DFT results

We ran optB88-vdW on PbBrI (R3m) (+1.2% equibiaxial strain in (0001)) and found that its strain energy is 0.900 meV/atom and its average in-plane normal stress (+ tensile, − compressive) is 0.293 GPa.